Q: What does hybrid DFT (HSE06) give for aluminum substituting for germanium in rutile germanium oxide (space group P42/mnm) (charge 0, spin 1/2, about Cs symmetry, nucleus: Ge with 6 O at 1.83 to 2.02 Å, 2.02 Å from the atom with the most spin)?
A: The quadrupole coupling eQVzz/h of ⁷³Ge is -21.7 MHz, the field-gradient asymmetry η is 0.86, the net spin on the atom (in its Voronoi cell) is -0.008 electrons, the net s spin on the atom (in its PAW sphere) is -0.002 electrons, the net p spin on the atom (in its PAW sphere) is -0.006 electrons and the net d spin on the atom (in its PAW sphere) is -0.002 electrons.